Simulation summary

Q: What does r2SCAN molecular dynamics give for one impact of a neutral 15 eV Ar atom on initially bare Si(100), with buckled dimers (p(2×2)), after adding 13.5 F per nm² (incident along the normal, aimed at a point 0.1 Å from the middle of the widest gap between the top atoms, on a line that passes 1.44 Å from F 0.5 Å below the top and 0.89 Å from Si 3.5 Å below the top, slab at 0 K, depths below the host's highest atom, negative above it) (remark: one trajectory, not a mean)?
A: The kinetic energy of the target slab 51.2 fs into the simulation is 2.78 eV, the kinetic energy of the target slab 62.1 fs into the simulation is 2.20 eV, the kinetic energy of the target slab 67.8 fs into the simulation is 2.51 eV, the kinetic energy of the target slab 94.8 fs into the simulation is 4.09 eV, the kinetic energy of the target slab 184.8 fs into the simulation is 6.97 eV and the kinetic energy of the target slab 247.8 fs into the simulation is 6.62 eV.

Q: What does HSE06 give for an H at an O vacancy site in amorphous In Si oxide with In and Si in the atomic ratio 14:1 (3 sites averaged, 3 In around the site) (remark: a learned potential made the glass; not checked against measurements; the RPA puts such levels lower in energy; some of its traps are shallow in r2SCAN, and may ionise in a larger cell; leaves out sites that trap nothing; at some sites another trap is over 1 eV lower)?
A: The (+/-) defect level below the bottom of the conduction band is -0.93 eV and the energy of the conduction band minimum relative to the (+1/-1) transition level, after any downhill hop at each charge is -1.14 eV.

Q: What does DD-PBE0 on r2SCAN geometries give for an extra Ga atom in hydrogenated amorphous silicon carbonitride (SiCN:H) with 21% H (charge 0, mean over cells' lowest sites) (remark: not checked against measurements; the glass is a bond-switching model; the guest binds to a flaw of the glass in some cells; the glass settled further in some cells)?
A: The solution energy relative to a free gallium atom is -1.61 eV.

Task: estimate the HSE06 result for F interstitial in amorphous In-Ga-O (In:Ga = 1:5) (remark: a learned potential made the glass; not checked against measurements; a lower hop is often missed; one hop doesn't show how mobile it is).
Answer: standard deviation over sites of the lowest single-hop barrier for F migration, charge -1 0.47 eV

Q: What does HSE06 give for W_Zr in monoclinic zirconium dioxide in P21/c, #14 (charge -1, spin 3/2, about C1 symmetry, nucleus: Zr with 7 O at 2.05 to 2.27 Å, 3.18 Å from the atom with the most spin) (remark: not checked against measurements)?
A: The ⁹¹Zr quadrupole coupling constant C_Q is -20.3 MHz and the quadrupolar asymmetry parameter η_Q is 0.16.

Task: estimate the r2SCAN molecular dynamics result for the recoil ejection of B from the surface of single free-standing layer of hexagonal BN (topmost B, bonded to 3 N atoms of the slab, initial velocity along the outward normal, 4.06 nm² supercell, T = 0 K) (remark: not checked against measurements).
Answer: estimated outward kinetic energy E_k retained by the boron atom after ejection by a recoil of 20.28 eV 1.37 eV, estimated outward kinetic energy E_k retained by the boron atom after ejection by a recoil of 21.44 eV 2.91 eV and estimated outward kinetic energy E_k retained by the boron atom after ejection by a recoil of 23.96 eV 5.89 eV

Task: estimate the rev-vdW-DF2 result for substitutional Co at a site 2.3 Å below the Ru(10-11) surface (remark: its moment differs between functionals, so its structure may too; a lower magnetic state may have been missed).
Answer: magnetic moment change of the slab 0.0 μB

Q: What does r2SCAN give for HfO2 in the tetragonal P42/nmc structure with Ba replacing 6.25% of the cations, charge-balanced by vacancies on 3.12% of the O sites (on a (111) polar-phase template at +2% epitaxial strain, in its own energetically favored orientation, one Hf30Ba2O62 quasirandom configuration) (remark: not checked against measurements; the tetragonal cell is distorted, and is tetragonal only on average)?
A: The mean high-frequency relative permittivity is 4.60.

Q: What does PBEsol ΔSCF on r2SCAN+rVV10 geometries give for a surface Ir atom (bonded to 9 Ir, and to N of the adsorbate; 1.1 Å below the adsorbate-free surface's top heavy atom) beside intact adsorbed HNEt2 on Ir(111) with one fcc-bound O atom per four top-layer Ir atoms (2×2 periodicity) (surface coverage 0.98 nm⁻²) (remark: its lab check passed, but had no case like this)?
A: The E_B(Ir 4f7/2) (E_F = 0, calibrated to one experimental line) is 60.46 eV and the E_B(Ir 4f7/2) − E_B(substrate Ir 4f7/2) is -0.35 eV.

Task: estimate the HSE06 on r2SCAN geometries result for an O atom (bonded to 2 In and 1 Zn; to 3 In and 1 Zn without the defect; 3.00 Å from the defect) at an O vacancy with one H 2.8 Å away (charge -1; as H on metal; the missing O was bonded to 3 In; the metals nearest to the vacant site are In at 1.9 Å, In at 2.0 Å, In at 2.5 Å, In at 3.1 Å and In at 3.2 Å) in amorphous In-Ga-Zn oxide (In:Ga:Zn = 4:2:3) (remark: such values missed their lab check; a learned potential made the glass; metals trap two of the electrons, and in HSE06 such forms are almost never as stable as charge +1; the sign means little, as η is near 1).
Answer: ¹⁷O QCC (C_Q) -3.16 MHz

Q: What does harmonic transition-state theory on optB88-vdW//rev-vdW-DF2 give for the reaction SiH2Cl2* → SiH2Cl* + Cl* on Ni-terminated δ-Ni2Si(100) (axes b < a < c) precovered with 2.9 PF3 per nm² (lateral cell area: 1.05 nm²) (remark: the same calculation in rev-vdW-DF2 missed its lab check on clean surfaces' barriers; the layer rearranges into a higher form than its reference, and a lower one may exist; the barrier may be too low, as DFT didn't follow the whole path)?
A: The log10 of the reverse rate constant in s⁻¹ at 300 °C, per site at unit coverages is 3.9 and the log10 of the probability of reaction per impinging gas molecule at 300 °C, provided the layer does not block it is 0.0.

Task: estimate the r2SCAN result for an O atom (bonded to 2 In and 2 Ga; 3.97 Å from the defect) at an O vacancy with one H 2.3 Å away (charge -1; as H on metal; the missing O was bonded to 1 In, 2 Ga and 1 Zn; the metals nearest to the vacant site are Ga at 1.6 Å, In at 1.7 Å, Ga at 2.5 Å, Zn at 2.6 Å and In at 3.7 Å) in amorphous In-Ga-Zn oxide (In:Ga:Zn = 1:2:1) (remark: such values missed their lab check; a learned potential made the glass; metals trap two of the electrons, and in HSE06 such forms are almost never as stable as charge +1; the sign means little, as η is near 1).
Answer: ¹⁷O QCC (C_Q) -2.58 MHz and η_Q 0.99

Task: estimate the r2SCAN result for Co_Mg in B1 magnesium oxide (N↑ − N↓ equivalent to 3 μB at q = 0 and 2 μB at q = -1) (remark: this method missed its lab check).
Answer: (0/-) defect level above the top of the valence band 4.08 eV and (0/-) defect level below the bottom of the conduction band 1.61 eV

Q: What does rev-vdW-DF2 give for SiHI2 on Si-terminated Mo5Si3(110) (remark: this method missed its lab check)?
A: The formation energy relative to HI(g), SiH4(g) and H2(g) is -3.26 eV.

Q: What does optB86b-vdW on r2SCAN geometries give for Ta diffusing by the vacancy mechanism in MoC (molybdenum monocarbide) in P-6m2, #187 (substitutional on the Mo site, paired with V_Mo) (remark: the same calculation in r2SCAN missed its lab check)?
A: The activation energy of diffusion at a fixed vacancy concentration is 2.90 eV.

Q: What does r2SCAN-D4/SMD//B3LYP-D4 give for the aqueous reaction H2O + Si(OH)3(OGeF3) → Si(OH)4 + GeF3(OH) (undissociated molecules at 1 mol/L in pure water, no explicit solvent) (remark: checked against only a few measurements)?
A: The free energy of reaction ΔG_r (T = 25 °C) is -11.2 kJ mol⁻¹.

Task: estimate the r2SCAN+rVV10 result for a Si dangling bond (backed by three O) near the interface of SiO2 on Si0.75Ge0.25(110) strained to Si (4.3 Å into the amorphous SiO2 from interface 2, total charge 0, reaction: Si-H + HF → Si-F + H2) (remark: one path at one site in one model; the products have a lower arrangement; not checked against measurements).
Answer: energy of the transition state relative to the final state 2.43 eV and reaction energy ΔE_r (E_FS − E_IS) -0.88 eV

Q: What does r2SCAN give for the B_Ga-Ga_i associate in wurtzite gallium nitride (most stable geometry for each charge state) (remark: one charge would lose its carrier to a band; not checked against measurements)?
A: The (+/0) defect level above the top of the valence band is 2.38 eV, the pressure dependence of the (+1/0) level above E_V, d(E_T − E_V)/dP is 9 meV/GPa and the pressure coefficient of the energy separation from the (+1/0) level up to the CBM is 26 meV/GPa.

Task: estimate the LC-ωPBE-D3(BJ)/SMD//B3LYP-D4 result for the W-O hydrolysis step in acidic wet etching of WO3 (modeled by the WO2(OH)-OWO2OH cluster) with aqueous H3O⁺ (6 more waters included explicitly, 1 mol dm⁻³ etchant, proceeds by hydrolysis) (remark: this method missed its lab check; includes the metal's uptake of water; the metal may hold too few waters; forms with a further bridge, which can be much lower, were left out).
Answer: Gibbs free energy of association of the separated reactants into the reactant complex at 25 °C -55.0 kJ mol⁻¹, Gibbs energy of the activated complex for tungsten–oxygen bond rupture minus that of the isolated reactants at 25 °C -2.4 kJ mol⁻¹ and ΔG_PC relative to isolated reactants (T = 25 °C) -24.3 kJ mol⁻¹

Q: What does r2SCAN+rVV10 give for the reaction In(dmae)2* + F* + Hdmae(g) → In(dmae)3* + HF(g) (dmae = 2-dimethylaminoethoxide) at a top In atom (originally bonded to 3 O and 3 F) on fluorinated bixbyite In2O3(111), with 3.4 F per nm² (1.78 nm² cell) (remark: not checked against measurements; a state may be metastable; crowded by its periodic images)?
A: The ΔE_uptake of the ligand is 0.05 eV.

Q: What does PBEsol ΔSCF on r2SCAN+rVV10 geometries give for a C atom (bonded to H and 2 C, and to Si and Co of the surface) of intact adsorbed NiCp2 on uncovered (111) face of CoSi2 with a terminal silicon–cobalt–silicon trilayer (surface coverage 0.91 nm⁻²) (remark: not checked against measurements; partly dissociated, with a bond stretched by over 18%)?
A: The C 1s BE shift from C with 4 bonded H neighbors in CH4 vapor (WF of the adsorbate-free surface added) is -1.09 eV.

Task: estimate the ωB97X-D3(BJ) result for gaseous VO(SiHCl2)Cl2 (remark: a species has a lower, rearranged form).
Answer: molecular dipole moment 0.70 D

Q: What does rev-vdW-DF2//r2SCAN+rVV10 give for the reaction O-H* + Hf(NMe2)4 → O-Hf(NMe2)3* + HNMe2 (first ligand exchange) on hydroxylated wurtzite ZnO(0001) with 5.6 bridging OH/nm² (lateral cell area of 1.08 nm²) (remark: not checked against measurements; the polar slab has an unscreened field)?
A: The reaction energy ΔE, separated reactants → separated products, at the most favorable site found is -2.68 eV.

Q: What does PBEsol give for perovskite CaTiO3 with 4 La for Ca and 4 Sc for Ti in 8 formula units (one quasi-random cell, stress-free, space group P1, pseudocubic axes a ≤ b ≤ c, single domain at 0 K and fixed strain) (remark: the same calculation in r2SCAN+rVV10 missed its lab check; the perovskite cell's tilts and polarity may come from its cation order; seems to include a switch that may be irreversible; the cell is polar, so this may be a frozen ferroelectric's response; r2SCAN+rVV10 overestimates undoped CaTiO3's permittivity)?
A: The dielectric constant along b between fields of ±1 MV/cm is 90.0, the induced polarization along b at 1 MV/cm (stiffer sense) is 4.43 μC cm⁻², the stored energy density ∫E dP from 0 to 1 MV/cm along b, on the stiffer side of the P–E curve is 2.06 J/cm³, the induced polarisation along the b axis at 1 MV/cm (softer polarity) is 11.32 μC cm⁻² and the stored energy density U under an electric field of 1 MV/cm in the more polarizable sense along b is 3.21 J/cm³.